Q: What does DFT (LDA) give for platinum(II) oxide (PtO) (P6_3mc, No. 186)?
A: The density of states within about 0.2 eV of the Fermi level is 0.651 states/eV per atom and the mean Fermi velocity is 4.065 10⁵ m/s.

Q: What does SOGGA11 give for Mn4CoAl5 (P4/mmm)?
A: The density of states within about 0.2 eV of the Fermi level is 0.508 states/eV per atom, the spin polarisation near the Fermi level is -26.50 % and the largest spin moment on one atom is 2.274 μB.

Q: What does HSE12s give for ZrPt6Cu (P4/mmm)?
A: The density of states within about 0.2 eV of the Fermi level is 0.636 states/eV per atom.

Q: What does DFT-r2SCAN give for CoPdNi3 (Imm2) (+2.4% uniaxial strain along [001])?
A: The density of states within about 0.2 eV of the Fermi level is 1.110 states/eV per atom, the spin polarisation near the Fermi level is -74.74 % and the largest spin moment on one atom is 2.028 μB.

Task: estimate the HISS result for Lu3Sc3Al2N (Fmm2, No. 42).
Answer: density of states within about 0.2 eV of the Fermi level 0.713 states/eV per atom

Task: estimate the DFT-PBEsol result for CaPt4In2Sn (R-3m, No. 166) (at the lattice parameters of CaAu4In2Sn) (remark: doubtful).
Answer: density of states within about 0.2 eV of the Fermi level 0.398 states/eV per atom

Task: estimate the DFT-PBEsol result for V4Nb3 (R-3m, No. 166) (at the lattice parameters of V4Mo3).
Answer: density of states within about 0.2 eV of the Fermi level 1.537 states/eV per atom

Q: What does rVV10 give for Cr5Ni3 (Cmmm, No. 65)?
A: The density of states within about 0.2 eV of the Fermi level is 1.029 states/eV per atom.

Task: estimate the DFT-r2SCAN result for Ti4O5 (I4/m) (+3% uniaxial strain along [001]).
Answer: density of states within about 0.2 eV of the Fermi level 0.392 states/eV per atom, energy relative to the unstrained cell 11.61 meV/atom and uniaxial stress, positive in tension 12.00 GPa

Q: What does SCAN+rVV10 give for Pt6InSb (P4/mmm)?
A: The density of states within about 0.2 eV of the Fermi level is 0.372 states/eV per atom.

Task: estimate the DFT-HSE06 result for CdTaNi2 (P4/mmm).
Answer: density of states within about 0.2 eV of the Fermi level 0.263 states/eV per atom, mean Fermi velocity 7.076 10⁵ m/s, shear modulus (Hill average) 64.58 GPa, Young's modulus (Hill average) 168.4 GPa, elastic constant C11 244.8 GPa and elastic constant C12 136.7 GPa

Q: What does DFT-r2SCAN give for an ultrathin sheet of HfZrTaS6 (biaxial in-plane strain ε = -1.2%)?
A: The density of states within about 0.2 eV of the Fermi level is 0.308 states/eV per atom, the energy relative to the unstrained cell is 3.665 meV/atom and the mean in-plane stress, positive in tension is -1.344 N/m.